DFT results

K3Po2Se2Ta in Fmm2, no. 42, hafnium atom occupying a tantalum lattice site, 1 in 4
functional: r²SCAN
substitution energy: -0.45 eV

B4Co9P2Pd in P1, no. 1, close pair
functional: SOGGA
remark: doubtful: it includes the strain energy of another functional's geometry
interaction energy of the pair (negative for attraction): -0.647 eV